crystal	symmetry	system	method	remark	result
WNb$_{3}$O$_{8}$	Cmmm	at p = 6 GPa	DFT (LDA)	-	DOS within ~0.4 eV of E$_{F}$ 0.455 states/eV per atom
WNbTa$_{2}$O$_{8}$	C2/m	+2.4% (001) biaxial strain	DFT-PBE	-	DOS within ~0.4 eV of E$_{F}$ 0.503 states/eV per atom; strain energy 11.01 meV/atom; mean in-plane stress (negative in compression) 6.243 GPa
V$_{2}$W$_{2}$Se$_{3}$Te$_{5}$	P3m1	ferromagnetic configuration	LAK	-	DOS within ~0.4 eV of E$_{F}$ 0.277 states/eV per atom; electron spin polarization in an energy window around E$_{F}$ 16.32 %; largest single-site spin moment (m$_{max}$) 1.214 μ_B
MoVN$_{2}$	P$\bar{3}$m1	-	DFT-PBEsol	-	DOS within ~0.4 eV of E$_{F}$ 0.480 states/eV per atom
Sn$_{3}$VS$_{8}$	P2/m	-2.4% uniaxial deformation along [010], cell otherwise fixed	PBE+D3(BJ)	-	DOS within ~0.4 eV of E$_{F}$ 0.306 states/eV per atom; electron spin polarization in an energy window around E$_{F}$ 45.72 %; largest single-site spin moment (m$_{max}$) 0.716 μ_B; strain energy 5.246 meV/atom; σ$_{uniaxial}$ (tensile > 0) -3.344 GPa
Pd$_{5}$Co$_{9}$	P3m1	-	DFT (r2SCAN)	-	DOS within ~0.4 eV of E$_{F}$ 0.764 states/eV per atom; electron spin polarization in an energy window around E$_{F}$ -63.51 %; largest single-site spin moment (m$_{max}$) 2.106 μ_B
V$_{2}$TiZrO$_{8}$	C222	-1% uniaxial deformation along [100]	DFT-PBEsol	-	DOS within ~0.4 eV of E$_{F}$ 0.424 states/eV per atom; electron spin polarization in an energy window around E$_{F}$ 88.71 %; largest single-site spin moment (m$_{max}$) 0.951 μ_B; strain energy 0.614 meV/atom; σ$_{uniaxial}$ (tensile > 0) -1.567 GPa
Ti$_{3}$WO$_{8}$	P2/m	-	DFT (r2SCAN)	doubtful	DOS within ~0.4 eV of E$_{F}$ 0.388 states/eV per atom
CuInSe	Pma2	-	DFT (LDA)	-	DOS within ~0.4 eV of E$_{F}$ 0.269 states/eV per atom
Re$_{3}$NbS$_{4}$Te$_{4}$	R3m	-	DFT-PBEsol	-	DOS within ~0.4 eV of E$_{F}$ 0.386 states/eV per atom
Cr$_{3}$PO$_{7}$	R3m	-	AM05	-	DOS within ~0.4 eV of E$_{F}$ 0.294 states/eV per atom; electron spin polarization in an energy window around E$_{F}$ 96.53 %; largest single-site spin moment (m$_{max}$) 2.890 μ_B
AlNbHfC	P$\bar{3}$m1	-	RPBE	-	DOS within ~0.4 eV of E$_{F}$ 0.355 states/eV per atom